Calculated properties

1. Al7P5As2 in Cm, no. 8, In(Al) defect (site 6 of 7), 1 in 21: r2SCAN length of lattice vector a 17.11 Å, lattice parameter b 3.929 Å, cell parameter along the c axis 9.616 Å, avg. dopant–NN distance (4 neighbors) 2.532 Å, relative change in mean atomic volume 1.038 %
2. AlGa3As2Sb2 in Pm, no. 6, In(Ga) defect (site 3 of 3), 1 in 12: r2SCAN length of lattice vector a 7.264 Å, lattice parameter b 4.196 Å, cell parameter along the c axis 7.281 Å, avg. dopant–NN distance (4 neighbors) 2.703 Å, relative change in mean atomic volume 1.412 %
3. W4Nb2C3N3 in P3m1, no. 156, Ta(Nb) defect (next to 6 C), 25% Ta: r2SCAN length of lattice vector a 2.929 Å, cell parameter along the c axis 17.18 Å, avg. dopant–NN distance (6 neighbors) 2.288 Å, relative change in mean atomic volume -0.054 %
4. Sn2AuRh in P-3m1, no. 164, Ru(Rh) defect, 1 in 9: r2SCAN length of lattice vector a 4.156 Å, cell parameter along the c axis 5.523 Å, avg. dopant–NN distance (8 neighbors) 2.702 Å, relative change in mean atomic volume -0.022 %